At the PBEsol+D3(BJ) level, the (001) surface of AuSn3Sb (P21/c) (5.9 Å film) (remark: doubtful) shows a density of states within about 0.2 eV of the Fermi level of 0.546 states/eV per atom.
At the OFR2 level, substitutional Hf on the Ta site (HfTa) (next to 4 Mo and 4 W) in MoTa$_4$W$_3$ (Pmmm, no. 47) (1 in 16) (remark: doubtful: it includes the strain energy of another functional's geometry) shows a substitution energy of 0.58 eV.